Simulation summary

CrIn2O3 (P1)
functional: r2SCAN+U
remark: the magnetic order is undecided
site magnetic moment (max.): 2.74 μ_B
magnetization: 0.08 T
abs(P(E_F)): 18 %
energy by which FM order is favored over the best competing order: -14 meV per magnetic atom

BiNi2TiO6 (R3)
functional: r2SCAN+U+rVV10
site magnetic moment (max.): 1.68 μ_B
magnetization: 0.00 T
energy by which FM order is favored over the best competing order: -33 meV per magnetic atom

As3Fe2Ta (P-6m2)
functional: r2SCAN+rVV10
site magnetic moment (max.): 2.89 μ_B
magnetization: 0.00 T
abs(P(E_F)): 0.00 %
energy by which FM order is favored over the best competing order: -165.2 meV per magnetic atom

BFe6P2 (P-62m)
functional: revTPSS
site magnetic moment (max.): 2.14 μ_B
magnetization: 1.45 T
abs(P(E_F)): 77 %
energy by which FM order is favored over the best competing order: 64 meV per magnetic atom